Computed values

| Formula | System | Theory | Remark | Result |
|---|---|---|---|---|
| hydroxylated monoclinic HfO₂(1̄11) with 2.3 terminal and 2.3 bridging OH/nm² | reaction O-H* + SiMe2(NMe2)2 → O-SiMe2(NMe2)* + HNMe2 (first ligand exchange), 1.31 nm² supercell | r2SCAN+rVV10 | other bonds change too | difference in zero-point energy between the separated products and the separated reactants (products minus reactants) 0.04 eV |
| amorphous HfAl2O5 | reaction Hf-O + HF → Hf-F + H-O of one molecule with one Hf-O bond, at one 2.12 Å bond picked as typical, with the attacked Hf bonded to 8 O, and the leaving O to 3 Hf at angles of 90° and 95° to the bond | r2SCAN+rVV10 | a learned potential made the glass; other bonds change too; the molecule falls apart with no barrier | ZPVE contribution to the reaction energy ΔEr (w.r.t. the gas-phase reactant and guest-free glass) 0.14 eV |
| H-covered Si(110) surface, apart from the reacting sites | reaction I* + H* → HI(g) (recombinative desorption) at two top atoms that surface each other across a trough (Si-I and Ge-H), 1.25 nm² supercell | r2SCAN+rVV10 | - | zero-point vibrational energy (ZPVE) correction to the reaction energy for forming the separated products -0.09 eV |
| amorphous SiO₂ with 4.1×10¹⁴ OH/cm² | reaction O-H* + O-AlCl2* → (O)2AlCl* + HCl (later ligand exchange; following O-H* + AlCl3 → O-AlCl2* + HCl; the grafted Al is bonded to one O and one OH of the surface), 1.45 nm² supercell | r2SCAN+rVV10 | one patch of a glass that a learned potential made; other bonds change too | zero-point vibrational energy (ZPVE) correction to the reaction energy for forming the separated products -0.15 eV |